Calculated properties

Compound  Space group  Theory  Result
RbTlHg2Br8  P-1  r²SCAN+rVV10  enthalpy of formation -0.78 eV per atom
Al5PdRu4  P4/mmm  r2SCAN meta-GGA  plasma frequency ωp 5.90 eV; Fermi-surface rms average of vF 5.30 ×10⁵ m/s; ρλ 9.09 ×10⁻¹⁶ Ω m²; ħω_p,min 4.42 eV; maximum Drude plasma frequency 6.51 eV; product of bulk resistivity and mean free path (ρ0λ) along the optimal axis 7.16 ×10⁻¹⁶ Ω m²
Cl8KUZn2  R-3  r²SCAN+U  net magnetization 0.10 T
HgI6InNp  P312  r²SCAN+U  atomic volume 52.5 Å^3/atom